{"compound": "otherwise H-covered Si(001)-2×1 with unrebonded SB steps", "system": "reaction Si2H6(g) → Si2H5* + H* (dissociative adsorption) at two neighbouring atoms of a step's edge (bare Si and bare Si), 4.73 nm² cell", "method": "transition-state theory on RPBE//r²SCAN+rVV10", "remark": "r2SCAN+rVV10 missed its lab check on barriers; a spin crossing wasn't calculated; its electronic state is in doubt", "common logarithm of the barrier-crossing frequency per free site, in s⁻¹, from the gas at 1 Torr and 400 °C": -3.2, "common logarithm of the barrier-crossing frequency per free site, in s⁻¹, from the gas at 1 Torr and 600 °C": -2.0, "common logarithm of the barrier-crossing frequency per free site, in s⁻¹, from the gas at 1 Torr and 800 °C": -1.2, "common logarithm of the barrier-crossing frequency per free site, in s⁻¹, from the gas at 1 Torr and 1000 °C": -0.6}
{"compound": "OH-terminated amorphous SiO2 (4.1 OH nm⁻²)", "system": "etch step (*O)SiF3 + HBr(g) → *OH + SiBrF3(g) (HBr breaking the last Si-O back bond; once the site has reacted with 2 HF), surface Si with pre-reaction bonds to F of 1.56, 1.57 and 1.57 Å and to O of 1.60 Å, of which the 1.60 Å one breaks, lateral cell area 1.45 nm²", "method": "transition-state theory on HSE06-D3(BJ)//r²SCAN+rVV10", "remark": "r2SCAN+rVV10 missed its lab check on barriers; a lower path may exist; one patch of a glass that a learned potential made; one site of one small amorphous model; the surface is metastable, as it has a lower form", "log10 of the elementary-step rate per free surface site in s⁻¹ from the gas at p = 1 Torr and T = 25 °C": -13.7, "log10 of the elementary-step rate per free surface site in s⁻¹ from the gas at p = 1 Torr and T = 250 °C": -7.0, "log10 of the elementary-step rate per free surface site in s⁻¹ from the gas at p = 1 Torr and T = 600 °C": -3.4, "log10 of the rate constant in s⁻¹ for passage from the adsorbed state through the TS at 25 °C": -10.0, "log10 of the rate constant in s⁻¹ for passage from the adsorbed state through the TS at 250 °C": -0.7, "log10 of the rate constant in s⁻¹ for passage from the adsorbed state through the TS at 600 °C": 4.2}